First-principles data

According to DFT-LDA, rhombohedral Al2InO6Sc in R3 has an energy of mixing from InAlO3 and ScAlO3 in the R3c structure of 5.081 meV/atom.